First-principles data

Compound & Space group & Case & Theory & Result \\
\hline
La4RhPd & P4/mcc & - & DFT (r2SCAN) & cell parameter a 7.207 Å; lattice constant c 6.657 Å; mass density 7.348 g/cm3; avg. NN distance r_NN 3.082 Å; shortest interatomic distance 3.067 Å \\
BaPbOsO6 & C2 & - & DFT (PBEsol) & average volume per atom 16.7 Å³ per atom \\
Na₂CN₂ & No. 12 & (100)-oriented surface, film thickness 11.8 Å & sX-LDA & calculated band gap 2.87 eV \\
manganese chromium oxide MnCr₂O₈ & No. 147 & - & r2SCAN+rVV10 & highest spin moment of any atom 2.514 Bohr magnetons \\